Calculated properties

- monoclinic ordered Hf₀.₅Zr₀.₅GeO₄ (Pm, no. 6): r2SCAN meta-GGA unit-cell edge length a 4.603 Å, length of lattice vector b 3.082 Å, cell length c 9.301 Å
- Ba3MgY3Se8 (R-3m), Te substituting for Se (6-fold site), 1 in 16: r2SCAN meta-GGA unit-cell edge length a 8.427 Å, cell length c 22.53 Å, doped-site bond distance d_avg, averaged over the 6 nearest neighbours 3.161 Å, volume change per atom 1.660 %
- orthorhombic ordered Ba₀.₂₅Sr₀.₇₅O (Cmmm, no. 65), Pb on the Ba site, 1 out of 4: r2SCAN meta-GGA unit-cell edge length a 7.418 Å, length of lattice vector b 10.48 Å, cell length c 3.699 Å, doped-site bond distance d_avg, averaged over the 6 nearest neighbours 2.645 Å, volume change per atom -1.250 %
- SrCoGa5 (P4/mmm), La substituting for Sr, 1 in 4: r2SCAN meta-GGA unit-cell edge length a 4.293 Å, cell length c 7.000 Å, doped-site bond distance d_avg, averaged over the 12 nearest neighbours 3.085 Å, volume change per atom -0.014 %
- monoclinic Ta₅Nb₂MoC₈ (C2/m, no. 12), Ti on the Ta site (site 1 of 4), 1 out of 10: r2SCAN meta-GGA unit-cell edge length a 10.88 Å, length of lattice vector b 6.295 Å, cell length c 6.289 Å, doped-site bond distance d_avg, averaged over the 6 nearest neighbours 2.211 Å, volume change per atom -0.515 %
- corundum-type gallia, P on the Ga site, 1 out of 16: HSE06 hybrid DFT unit-cell edge length a 4.975 Å, cell length c 13.70 Å, doped-site bond distance d_avg, averaged over the 6 nearest neighbours 2.147 Å, volume change per atom 1.655 %
- tetragonal Sr₃LaIn₄ (P4/mmm, no. 123): r2SCAN meta-GGA unit-cell edge length a 4.000 Å, cell length c 16.39 Å, density ρ 5.453 g/cm^3, average nearest-neighbor distance 3.478 Å, average distance between Sr and its 8 nearest neighbours 3.514 Å
- orthorhombic tin(II) selenide (Pnma, no. 62), Cl on the Se site, x_Cl = 6.25%: r2SCAN+rVV10 unit-cell edge length a 11.79 Å, length of lattice vector b 4.115 Å, cell length c 4.426 Å, doped-site bond distance d_avg, averaged over the 3 nearest neighbours 2.925 Å, volume change per atom -1.650 %
- Pb3SnS4 (P21/m): r2SCAN meta-GGA unit-cell edge length a 7.347 Å, length of lattice vector b 4.198 Å, cell length c 13.96 Å
- monoclinic WAlO₄ (C2/m, no. 12), In on the Al site, 1 out of 8: r2SCAN meta-GGA unit-cell edge length a 9.213 Å, length of lattice vector b 5.757 Å, cell length c 4.605 Å, doped-site bond distance d_avg, averaged over the 6 nearest neighbours 2.114 Å, volume change per atom 2.716 %
- orthorhombic Ba₃PAs (Cmmm, no. 65), Sn on the As site (4-fold site), 1 out of 6: r2SCAN meta-GGA unit-cell edge length a 10.87 Å, length of lattice vector b 16.03 Å, cell length c 4.542 Å, doped-site bond distance d_avg, averaged over the 4 nearest neighbours 3.435 Å, volume change per atom 1.359 %
- RhTeCl, nanosheet: r2SCAN meta-GGA unit-cell edge length a 3.675 Å, length of lattice vector b 6.636 Å, separation of the outermost nuclei along the surface normal 2.738 Å
- triclinic RhNi₃Ag₂ (P1, no. 1): GGA-PBEsol (remark: doubtful: the cells may differ in a second way, such as a distortion that only some of them made, so their differences needn't come from the stated change) unit-cell edge length a 2.679 Å, length of lattice vector b 5.530 Å, cell length c 5.646 Å, average nearest-neighbor distance 2.480 Å, average distance between Ni and its 12 nearest neighbours 2.621 Å
- Ba5Bi2P (P-1), Ge substituting for Bi, 1 in 8: r2SCAN meta-GGA unit-cell edge length a 8.192 Å, length of lattice vector b 9.121 Å, cell length c 10.36 Å, doped-site bond distance d_avg, averaged over the 8 nearest neighbours 3.578 Å, volume change per atom -1.045 %
- orthorhombic Y₂Rh₃PdGa₄ (C222, no. 21), Ti on the Y site, 1 out of 6: GGA-PBEsol unit-cell edge length a 5.798 Å, length of lattice vector b 5.784 Å, cell length c 10.24 Å, doped-site bond distance d_avg, averaged over the 16 nearest neighbours 3.182 Å, volume change per atom -1.796 %
- tetragonal RhZn₂Ga (P4/mmm, no. 123): r2SCAN meta-GGA unit-cell edge length a 3.751 Å, cell length c 3.901 Å
- Pt3Cu4 (R3): r2SCAN meta-GGA unit-cell edge length a 7.018 Å, cell length c 6.563 Å
- tetragonal Sc₄CS₃ (I4/mmm, no. 139): r2SCAN meta-GGA unit-cell edge length a 5.092 Å, cell length c 10.26 Å
- bcc elemental iron (Im3̄m, no. 229), substitutional Ta atom, x_Ta = 6.25%: GGA-PBEsol unit-cell edge length a 2.823 Å, doped-site bond distance d_avg, averaged over the 8 nearest neighbours 2.493 Å, volume change per atom 3.806 %
- InSiTe₃, Al on the Si site in a sheet, 1 out of 6: r2SCAN meta-GGA unit-cell edge length a 7.115 Å, separation of the outermost nuclei along the surface normal 3.861 Å, doped-site bond distance d_avg, averaged over the 4 nearest neighbours 2.546 Å, relative change in area per atom -0.114 %
- orthorhombic cadmium orthostannate, Ru on the Cd site, 1 out of 8: r2SCAN meta-GGA unit-cell edge length a 5.577 Å, length of lattice vector b 9.995 Å, cell length c 3.200 Å, doped-site bond distance d_avg, averaged over the 6 nearest neighbours 2.187 Å, volume change per atom 0.429 %
- monoclinic ordered Ga₀.₅Al₀.₅As₀.₂₅Sb₀.₇₅ (C2, no. 5): r2SCAN meta-GGA unit-cell edge length a 13.47 Å, length of lattice vector b 6.041 Å, cell length c 6.041 Å
- monoclinic ordered Hf₁.₅Ti₁.₅WSi₄ (Pm, no. 6): r2SCAN meta-GGA unit-cell edge length a 6.517 Å, length of lattice vector b 3.736 Å, cell length c 10.07 Å
- triclinic Sr₂CaIn₂As₄ (P1̄, no. 2): r2SCAN meta-GGA unit-cell edge length a 4.241 Å, length of lattice vector b 7.550 Å, cell length c 8.363 Å
- orthorhombic Si₅C (Cmc2₁, no. 36), O on the C site, 1 out of 6: r2SCAN meta-GGA unit-cell edge length a 3.507 Å, length of lattice vector b 9.851 Å, cell length c 12.51 Å, doped-site bond distance d_avg, averaged over the 4 nearest neighbours 2.409 Å, volume change per atom 1.007 %
- BaPtGe3 (I4mm), Cu substituting for Pt, 1 in 5: r2SCAN meta-GGA unit-cell edge length a 4.594 Å, cell length c 10.23 Å, doped-site bond distance d_avg, averaged over the 5 nearest neighbours 2.543 Å, volume change per atom -0.368 %
- In3AlSb4 (R3m), Se substituting for Sb (site 2 of 8), 4.17% Se: r2SCAN meta-GGA unit-cell edge length a 4.575 Å, cell length c 89.43 Å, doped-site bond distance d_avg, averaged over the 4 nearest neighbours 2.785 Å, volume change per atom 0.029 %
- hexagonal HfAuAl (P6̄2m, no. 189): r2SCAN meta-GGA unit-cell edge length a 6.777 Å, cell length c 4.108 Å, density ρ 12.27 g/cm^3, average nearest-neighbor distance 2.682 Å, smallest interatomic separation 2.591 Å
- tetragonal Co₅Pd (P4/mmm, no. 123): GGA-PBEsol unit-cell edge length a 2.538 Å, cell length c 10.39 Å, density ρ 9.951 g/cm^3, average nearest-neighbor distance 2.442 Å, smallest interatomic separation 2.417 Å
- tetragonal ZnTiN₂ (zinc titanium nitride) (I4̄2d, no. 122), P on the N site, 1 out of 16: HSE06 hybrid DFT unit-cell edge length a 4.651 Å, cell length c 9.188 Å, doped-site bond distance d_avg, averaged over the 4 nearest neighbours 2.287 Å, volume change per atom 3.666 %
- Cu2ZnSnSe4 (I-42m), Pd substituting for Cu, 1 in 8: r2SCAN meta-GGA unit-cell edge length a 5.683 Å, cell length c 11.54 Å, doped-site bond distance d_avg, averaged over the 4 nearest neighbours 2.490 Å, volume change per atom 0.758 %
- Sr2ScTaO6 (C2/m), Mo substituting for Ta, 1 in 4: HSE06 hybrid DFT unit-cell edge length a 9.817 Å, length of lattice vector b 5.695 Å, cell length c 5.717 Å, doped-site bond distance d_avg, averaged over the 6 nearest neighbours 1.961 Å, volume change per atom -0.450 %